DFT results

the gas-phase reaction Ru(C2H5)Cp(CO)2 + cyclo[OSiH2OSiH2OSiH2] → Ru(OSiH2OSiH2OSiH2CH2CH3)Cp(CO)2 (second reactant: a molecular model of a siloxane ring of three Si; surface modeled: silica) was studied in ωB97M-V//ωB97X-D3(BJ) (remark: not checked against measurements), where its enthalpy of reaction at 298 K equals 65.1 kJ/mol, its ΔG of reaction at 100 °C and 1 bar equals 125.1 kJ/mol, its ΔG of reaction at 200 °C and 1 bar equals 142.6 kJ/mol, its ΔG of reaction at 300 °C and 1 bar equals 160.0 kJ/mol and its ΔG of reaction at 400 °C and 1 bar equals 177.5 kJ/mol.
orthorhombic Pd₂N (space group No. 58) was studied in rev-vdW-DF2 (remark: has imaginary modes), where its shortest N-N interatomic distance equals 2.888 Å, its minimum N-Pd distance equals 2.025 Å and its shortest Pd-Pd interatomic distance equals 2.888 Å.
Within a collision-limit estimate on ωB97M-V//PBE0-D3(BJ), the gas-phase reaction TaCl4(OSiH3) → TaCl3(OSiH3) + Cl (remark: not checked against measurements) is found to have a maximum possible log10 k∞ at 200 °C, k∞ in s⁻¹ of -23.0, a maximum possible log10 k∞ at 300 °C, k∞ in s⁻¹ of -16.0 and a maximum possible log10 k∞ at 400 °C, k∞ in s⁻¹ of -11.0.
Within transition-state theory on optB88-vdW//r²SCAN+rVV10, MoCl5 adsorbed on pristine W(110) (1.13 nm² slab cell, gas phase at 10 Pa) (remark: not checked against measurements; a lower, reacted state exists) is found to have a log10 of the equilibrium fractional coverage by the intact molecule at 250 °C, ignoring reactions of 0.0.
Within scalar-relativistic CCSD(T), the Ar + Ba system (two neutral atoms in free space) (CM-frame energies, classical scattering off the repulsive wall of the lowest electronic state found) (remark: not checked against measurements) is found to have a diffusion cross-section Q⁽¹⁾ at E = 100 eV of 5.24 Å², a diffusion cross-section Q⁽¹⁾ at E = 300 eV of 3.02 Å², a diffusion cross-section Q⁽¹⁾ at E = 1000 eV of 1.45 Å² and a diffusion cross-section Q⁽¹⁾ at E = 3000 eV of 0.705 Å².
a free-standing Hf₀.₅Zr₀.₅O₂ slab (parent phase: polar orthorhombic Pca21, orientation: (101), cation layers: 8) (P ∥ c, alternating Hf/Zr planes, 1×2 cell, 3 OH⁻ (+ face) and 3 H⁺ (− face) adsorbed per 74 Å²) was studied in r²SCAN+rVV10 (remark: not checked against measurements; includes the effect of the field from its faces' net charge), where its surface excess energy per unit area relative to the parent crystal and gaseous H₂O at 0 K, averaged over both sides equals 1.330 J/m2, its formation energy relative to monoclinic P21/c bulk and gas-phase H₂O at 0 K equals 420.7 meV per cation and its reaction energy relative to the bare film per pair of charges added to the surfaces, with uptake of H₂O (negative if favorable) equals -2.685 eV.
Within LAK + Boltzmann transport with a constant mean free path, tetragonal SrCd₂Ga₂ (space group No. 139) (at the r2SCAN equilibrium geometry) (remark: the same calculation in r2SCAN missed its lab check) is found to have an apparent carrier conc. n_Hall at 295 K (from magnitude of avg. RH) of 3.38 ×10²² cm⁻³ and a Hall mobility at 295 K normalized to a 1 nm mean free path of 1.24 cm²/Vs.
One N2 molecule in compacted amorphous SiO₂ was studied in r²SCAN+rVV10 (remark: not checked against measurements; the glass is a bond-switching model), where its median over 5 cells of the minimum solution energy (relative to the free gas, negative if bound) equals -0.02 eV and its median of the minimum-energy-site solution energies of 5 cells (ZPVE included, free gas as reference, negative means bound) equals 0.03 eV.